{"formula": "MgRu2Te5", "sg": "Pnnm", "xc": "r2SCAN+rVV10", "atomic volume [Å^3/atom]": 23.5}
{"formula": "Lu2MoO5", "sg": "P-1", "xc": "r2SCAN meta-GGA", "atomic volume [Å^3/atom]": 12.4}
{"formula": "Nb2HgZn2Al2Si2", "sg": "Cmcm", "xc": "r2SCAN meta-GGA", "atomic volume [Å^3/atom]": 16.4}
{"formula": "ZnGa2SiN4", "sg": "I-42m", "xc": "r2SCAN meta-GGA", "atomic volume [Å^3/atom]": 10.8}
{"formula": "MoNi2Cu", "sg": "Pmmn", "xc": "r2SCAN meta-GGA", "atomic volume [Å^3/atom]": 11.9}
{"formula": "BaHgSnTe4", "sg": "Fdd2", "xc": "r2SCAN+rVV10", "atomic volume [Å^3/atom]": 38.0}
{"formula": "LiCu4AlO8", "sg": "F-43m", "xc": "r2SCAN+U", "atomic volume [Å^3/atom]": 9.6}
{"formula": "MnInGaAlO6", "sg": "Pna21", "xc": "r2SCAN meta-GGA", "atomic volume [Å^3/atom]": 10.8}
{"formula": "TaRh3Si", "sg": "Pnma", "xc": "r2SCAN meta-GGA", "atomic volume [Å^3/atom]": 14.6}
{"formula": "Ti4CO4", "sg": "C2/m", "xc": "r2SCAN meta-GGA", "atomic volume [Å^3/atom]": 10.5}
{"formula": "B2CO", "sg": "Pmn21", "xc": "r2SCAN meta-GGA", "atomic volume [Å^3/atom]": 7.2}
{"formula": "Nb2Cu2B", "sg": "Cm", "xc": "r2SCAN meta-GGA", "atomic volume [Å^3/atom]": 12.9}
{"formula": "La2GaP3", "sg": "Pnma", "case": "NM calculation", "xc": "r2SCAN+rVV10", "atomic volume [Å^3/atom]": 23.2}
{"formula": "Cd4Zn7CoMo12O48", "sg": "C2", "xc": "HSE06 hybrid DFT", "atomic volume [Å^3/atom]": 37.3}
{"formula": "SrC3", "sg": "C2/m", "xc": "r2SCAN+rVV10", "atomic volume [Å^3/atom]": 15.6}
{"formula": "MnHf2TaN5", "sg": "C2", "xc": "r2SCAN meta-GGA", "atomic volume [Å^3/atom]": 12.6}
{"formula": "MgHfZn2", "sg": "R-3m", "xc": "r2SCAN meta-GGA", "atomic volume [Å^3/atom]": 17.9}
{"formula": "IrSF", "sg": "P41", "xc": "r2SCAN+rVV10", "atomic volume [Å^3/atom]": 14.9}
{"formula": "SrRu2Si", "sg": "Cmcm", "xc": "r2SCAN meta-GGA", "atomic volume [Å^3/atom]": 20.5}
{"formula": "Be2CON2", "sg": "P63mc", "xc": "r2SCAN+rVV10", "atomic volume [Å^3/atom]": 6.5}
{"formula": "In6As10O23", "sg": "Cm", "xc": "r2SCAN+rVV10", "atomic volume [Å^3/atom]": 13.8}
{"formula": "CaMgO2", "sg": "Pmn21", "xc": "r2SCAN meta-GGA", "atomic volume [Å^3/atom]": 12.7}
{"formula": "Mg3Zn2O5", "sg": "R-3m", "xc": "r2SCAN meta-GGA", "atomic volume [Å^3/atom]": 9.5}
{"formula": "BaSr2Tc3O9", "sg": "I4/mmm", "xc": "HSE06 hybrid DFT", "atomic volume [Å^3/atom]": 12.6}